Computed values

Task: estimate the PBEsol on HSE06 geometries result for Be replacing In in bixbyite indium sesquioxide (space group Ia-3, no. 206) (charge 0, spin 1/2, on the In site with 6 O at a mean 2.19 Å, about C1 symmetry, nucleus: In with 6 O at 2.14 to 2.28 Å, 2.25 Å from the atom with the most spin) (remark: a lower, rearranged state exists; the isotropic part lacks core polarization).
Answer: isotropic hyperfine coupling constant a$_{iso}$ for ¹¹⁵In -75.1 MHz and axial component of the ¹¹⁵In hyperfine tensor, (A∥ − a$_{iso}$)/2 -1.58 MHz